RPBE run on fcc Rh Σ9 (114)[1-10] symmetrical tilt grain boundary with Si impurity, one solute per 1.23 nm² of boundary area (remark: the same calculation in r2SCAN missed its lab check) finished: energy change on moving the solute from a substitutional site in bulk Rh to the most stable segregation site = -0.40 eV
DFT (r2SCAN) run on Ti at the coincidence interface between Rh(111) and Ti-terminated TiN(111), substituting at the most open Rh lattice site, areal density one solute per 1.00 nm², 16:13 cell matching, rotation angle 13.9°, TiN in-plane strains of -0.4% and -0.4% (remark: not checked against measurements; an idealized interface, with no sites tried inside the TiN) finished: E_seg vs. substitutional solute in bulk Rh (E_seg < 0: segregation favored) = 1.45 eV